compound; system; theory; remark; result
TiN(111), with a full layer of O in the places of the next N, and H on one O in three; "C atom (in C6H20N3Sn, which has no bond to the surface; bonded to 3 H and N; one of 6 alike) of reacted Sn(NMe2)4 (split into C6H20N3Sn (with H2 from the slab, with no bond to the surface) and C2H7N (with H from the slab, with no bond to the surface)), coverage 1.08 per nm²"; r²SCAN on r²SCAN+rVV10 geometries; "an idealized termination; other products may be lower"; "Bader charge of C (ground state) 0.32 e; range of the initial-state C 1s shifts over the like atoms (highest less lowest) 0.76 eV"
hydroxylated monoclinic HfO2 (-111) facet with 2.3 terminal OH and 2.3 μ-OH groups per nm²; "C atom (in C3H9HfNO; bonded to 3 H and C) of the adsorbed product of the step (O)2Hf(NEtMe)2* + H2O → (O)2Hf(NEtMe)(OH)* + HNEtMe (earlier: Hf(NEtMe)4 binds at O-H and loses NEtMe as HNEtMe, then the grafted group loses NEtMe as HNEtMe to another O-H), adsorbed at a surface density of 0.76 × 10¹⁴ per cm²"; r²SCAN on r²SCAN+rVV10 geometries; the product may have lower forms; "Bader charge of C (ground state) -0.05 e; Bader charge of C (with the core hole, counting its charge) -1.14 e; adsorbate's gain of Bader electrons with the core hole (which overstates the charge transfer) 0.14"